Computed values

With rev-vdW-DF2//r²SCAN+rVV10, we obtain for the reaction OH* + iPrOH → OiPr* + H2O (iPrOH = isopropanol) on amorphous SiO2 film surface with an areal OH density of 4.1/nm² (supercell area of 1.45 nm²) (remark: r2SCAN+rVV10 missed its lab check on barriers; one patch of a glass that a learned potential made; the slab has a lower form) a reaction barrier from the adsorbed state of 1.44 eV and a transition-state level, with the zero of energy at the separated reactants of 0.39 eV.
Calculations on a Ga atom (with a share of the trapped electrons; neighbours O at 1.86, 1.87 and 1.95 Å; nearest metal Zn at 2.64 Å; 1.52 Å from the defect) at an O vacancy (charge 0; the missing O was bonded to 1 In, 2 Ga and 1 Zn; nearest metals Ga at 1.5 Å, Zn at 1.7 Å, Ga at 2.4 Å, In at 2.5 Å and In at 3.5 Å) in a-InGaZnO4 (cooling rate 270 K/ps) with r²SCAN ΔSCF (remark: not checked against measurements; a learned potential made the glass) yield a core-electron binding energy shift ΔCEBE of Ga 2p from the Ga mean in the defect-free film of -0.70 eV.
With r²SCAN+rVV10, we obtain for a Cl atom (bonded to B) of intact adsorbed BCl3 on Ru(0001)-(2×2) with 0.25 ML of O in hcp sites (surface concentration Γ = 0.99 nm⁻²) (remark: at best metastable, as a reacted form is lower) a r(Cl-B) of 1.79 Å and a height above the topmost non-hydrogen atom of the adsorbate-free surface of 2.3 Å.
With r2SCAN meta-GGA, we obtain for Zn-site-doped ZnO (P63mc, [Ca]/([Ca]+[Zn]) = 6.25%, N_Ca = 2.6×10²¹ cm⁻³) (periodically repeated neutral dopants, lattice constants fixed at the undoped r2SCAN values, no SOC) (remark: not checked against measurements) a ratio of free-carrier concentration in the host bands to dopant concentration of 0.00.
Calculations on the ligand transfer Cl* + CH3COOH → CH3COO* + HCl, which hands CH3COO to a top Hf atom (originally bonded to 4 O and 3 Cl) on chlorine-terminated m-HfO2(-111) with a Cl surface density of 9.2 nm⁻² (cell area 1.31 nm²) with r²SCAN+rVV10 (remark: includes the strain of a crowded layer) yield a ΔZPE of activation from the adsorbed state of -0.11 eV, a zero-point correction to the apparent activation barrier, measured from the separated reactants of -0.06 eV and a ΔZPE of adsorption before reaction of 0.05 eV.
With transition-state theory on r²SCAN+rVV10, we obtain for (dimethylamino)trimethylsilane adsorbed on Si(100)-(2×1), with one Cl on each dimer atom (1.18 nm² cell) (remark: not checked against measurements) a log10 of the first-order rate constant for molecular desorption in s⁻¹ at 150 °C of 12.6.
Calculations on Cl interstitial at the 1/2⟨111⟩ edge dislocation in Mo (Im-3m) (1/2⟨111⟩(110) slip system, dislocation line along ⟨112⟩, one defect every 7.7 Å along the dislocation) with RPBE on PBEsol geometries (remark: the same calculation in r2SCAN missed its lab check in other metals) yield an E_b to the dislocation, positive if attractive of 4.58 eV.
Calculations on off-center O on the Si site in VSi2 (P6_222) with DFT (PBEsol) (remark: not checked against measurements) yield an E_f − E_f,min for O sites, V-rich limit bounded by zero native defect formation energy of 0.00 eV, an E_f − E_f,min for O sites, Si-rich limit bounded by zero native defect formation energy of 3.15 eV and a relative formation energy of O (most stable site = 0) at chemical potentials midway between the two limits of 0.50 eV.
With RPBE//rev-vdW-DF2, we obtain for the reaction Cu(acac)* + O* → Cu(CH3C(O)CHC(CH2)O)* + OH* on Cu(111) (acac: acetylacetonate) (remark: this method puts whole depositions too far uphill) a reaction energy with each species adsorbed separately of 0.77 eV.